{"formula": "Ir(111) clean surface", "case": "reaction WCl5 → WCl4* + Cl* (dissociative adsorption), surface cell area 1.02 nm²", "xc": "r²SCAN+rVV10", "zero-point energy correction to the activation energy from the adsorbed state [eV]": -0.01, "zero-point energy correction to the transition-state energy relative to the separated reactants [eV]": 0.02, "ΔZPE_ads before reaction [eV]": 0.04, "zero-point vibrational energy (ZPVE) correction to the reaction energy of the product relative to the separated reactants [eV]": 0.02}
{"formula": "an isolated pair of neutral V and I atoms", "case": "lowest electronic state found, relative to the separate atoms", "xc": "scalar-relativistic LDA", "remark": "not checked against measurements", "pair potential V(r) at r = 0.7 Å [eV]": 630.3, "pair potential V(r) at r = 0.8 Å [eV]": 395.9, "pair potential V(r) at r = 0.9 Å [eV]": 259.7, "pair potential V(r) at r = 1 Å [eV]": 172.0, "pair potential V(r) at r = 1.1 Å [eV]": 113.0, "pair potential V(r) at r = 1.2 Å [eV]": 73.81}
{"formula": "O_N–V_Al complex at the 180° domain wall parallel to (213̄0) in wz-AlN", "case": "IDB* wall with one kink per 2.5 unit cells, moving by kink propagation, q = -2, defect sites (0.333, 0.667, 0) and (-0.333, 0.333, 0) in the non-polar parent cell, wall area per defect 82 Å²", "xc": "r²SCAN on r²SCAN+rVV10 geometries", "remark": "not checked against measurements", "barrier to domain-wall motion in the defect-free reference, same wall area [eV]": 1.027}
{"formula": "amorphous InGaZnO4 (cooled at 270 K/ps)", "case": "O atom (neighbours Zn at 1.93 Å (which has 4 O), Zn at 1.98 Å (5 O), Ga at 2.07 Å (6 O), In at 2.11 Å (6 O)), defect-free, quenched sample 1", "xc": "HSE06 ΔSCF on r²SCAN geometries", "remark": "not checked against measurements; a learned potential made the glass", "O 1s BE shift vs. mean O BE of the defect-free film [eV]": 0.56}
{"formula": "the Σ59 (7-13)[11-2] symmetric tilt grain boundary in rock-salt TiC", "xc": "PBEsol + Landauer transport", "remark": "the same calculation in r2SCAN missed its lab check on pure metals' clean boundaries", "resistance-area product [fΩ m²]": 21.4, "average reflection probability R [%]": 87.2, "Landauer conductance per unit area [×10¹⁵ S/m²]": 0.04070}
{"formula": "dissociation of adsorbed MoHCl₄ into adsorbed MoCl₄ and H on Mo(110)", "xc": "optB88-vdW//rev-vdW-DF2", "remark": "the same calculation in rev-vdW-DF2 missed its lab check; the saddle is mainly another motion than the bond's breaking", "forward activation barrier from the adsorbed reactant [eV]": 0.33}
{"formula": "tetragonal rutile SnO₂", "case": "sodium substituting for tin (Na_Sn), N_defect = 1e20 cm^-3, charge state -3, free-carrier scattering omitted", "xc": "HSE06 (partly with r²SCAN force constants) + T-matrix and Boltzmann transport", "remark": "the same calculation in r2SCAN missed its lab check on dopants that give free carriers; the defect's scattering is probably a little low; the change in the bonds probably reaches beyond the atoms calculated", "average phonon-defect scattering rate at 1.5 THz due to force-constant changes only [ns⁻¹]": 1.4, "average phonon-defect scattering rate at 2 THz due to force-constant changes only [ns⁻¹]": 7.3, "average phonon-defect scattering rate at 3 THz due to force-constant changes only [ns⁻¹]": 83, "average phonon-defect scattering rate at 4 THz due to force-constant changes only [ns⁻¹]": 110, "average phonon-defect scattering rate at 6 THz due to force-constant changes only [ns⁻¹]": 180, "average phonon-defect scattering rate at 8 THz due to force-constant changes only [ns⁻¹]": 120}
{"formula": "gaseous Ru(EtCp)Et(CO)2", "case": "name: dicarbonyl(ethyl)(ethylcyclopentadienyl)ruthenium", "xc": "binary-encounter-Bethe (BEB) theory on Hartree-Fock orbitals with an ωB97M-V threshold", "remark": "not checked against measurements; Hartree-Fock's electronic state may differ from DFT's", "8 eV total electron ionisation (EI) cross-section [Å²]": 0.00237, "10 eV total electron ionisation (EI) cross-section [Å²]": 0.540, "12 eV total electron ionisation (EI) cross-section [Å²]": 1.59, "15 eV total electron ionisation (EI) cross-section [Å²]": 3.93, "20 eV total electron ionisation (EI) cross-section [Å²]": 9.81, "30 eV total electron ionisation (EI) cross-section [Å²]": 19.6}
{"formula": "anion dissociation (SiBr₃I⁻ → SiBr₃ + I⁻, gas phase)", "xc": "ωB97M-V//ωB97X-D3(BJ)", "remark": "not checked against measurements", "dissociation energy at 0 K [eV]": 1.46}
{"formula": "solution-phase reaction H₂SO₄ + Ga(OH)₂(AsH₂)(H₂O) → S(O)₂(OH)(OGa(OH)₂(H₂O)) + AsH₃ (solvent: water)", "case": "1 M undissociated species in pure water, implicit solvent only", "xc": "LC-ωPBE-D3(BJ)/SMD//B3LYP-D4", "remark": "checked against only a few measurements", "reaction Gibbs energy Δ_rG at 25 °C [kJ/mol]": -60.8}
{"formula": "near-interface V_O for SiO₂ on the polar c-plane faces of 4H-SiC", "case": "in a-SiO₂ 0.9 Å from interface 1, the Si-face 4H-SiC(0001)/a-SiO₂ interface, site bound to 2 Si", "xc": "TASK", "remark": "one site in one model; one charge is only metastable; the same calculation in HSE06 missed its lab check", "trap energy E_T − E_V for the +2/0 transition, with E_V of 4H-SiC [eV]": -0.18, "trap energy E_T − E_V for the +1/0 transition, with E_V of 4H-SiC [eV]": -0.55}
{"formula": "O-transfer channel of the gas-phase PtCl₂(CO) + N₂O reaction leading to PtOCl₂(CO) + N₂", "xc": "transition-state theory with Eckart tunneling on PBE0-D3(BJ)//ωB97X-D3(BJ)", "remark": "the same calculation in ωB97M-V missed its lab check on rates; needs a change of spin, so may be far slower; strong spin-orbit coupling is left out", "log10 k (k in cm³ molecule⁻¹ s⁻¹, 100 °C, singlet path, high-pressure limit)": -30.2, "log10 k (k in cm³ molecule⁻¹ s⁻¹, 200 °C, singlet path, high-pressure limit)": -26.6, "log10 k (k in cm³ molecule⁻¹ s⁻¹, 300 °C, singlet path, high-pressure limit)": -24.1, "log10 k (k in cm³ molecule⁻¹ s⁻¹, 400 °C, singlet path, high-pressure limit)": -22.4}
{"formula": "amorphous SiO₂ (densified)", "case": "one He atom, lowest-energy site in one cell, centered 2.64 Å from the nearest atom of the pristine glass, shortest contact He–O 2.68 Å", "xc": "r²SCAN on r²SCAN+rVV10 geometries", "remark": "not checked against measurements; the glass is a bond-switching model", "E_sol (vs. free gas, < 0 if bound) [eV]": 0.06}
{"formula": "free-standing rutile (P42/mnm) TiO₂(101) slab with 6 cation layers", "case": "2×1 supercell, 2 HF adsorbed on each surface per 50 Å² cell", "xc": "r²SCAN+rVV10", "remark": "not checked against measurements", "average cation–F bond length for surface F coordinated to 1 cation [Å]": 1.83, "mean q_Bader of surface F bound to 1 cation [e]": -0.68, "⟨M–O⟩ bond length of 2-coordinated surface O atoms [Å]": 1.81, "average Bader charge on surface O atoms bonded to 2 cations [e]": -1.05, "⟨M–O⟩ bond length of 3-coordinated surface O atoms [Å]": 1.99, "average Bader charge on surface O atoms bonded to 3 cations [e]": -1.18}
{"formula": "RuTi", "sg": "Pm3̄m", "case": "aluminum diffusion via vacancies, Ru-site substitutional–vacancy pair, vacancy also on the Ru site", "xc": "optB86b-vdW on r²SCAN geometries", "remark": "not checked against measurements; a structure wasn't relaxed in its final electronic state; an upper bound; activation energies built on it missed their lab check", "3D migration barrier [eV]": 4.08, "energy of the highest solute–vacancy exchange transition state above the lowest-energy solute–vacancy pair [eV]": 2.25}
{"formula": "gas-phase dissociation Ni(CO)(CNMe) → Ni(CO) + CNMe", "case": "CNMe: methyl isocyanide", "xc": "PBE0-D3(BJ)//ωB97X-D3(BJ)", "remark": "not checked against measurements", "bond dissociation energy at 0 K [eV]": 2.12}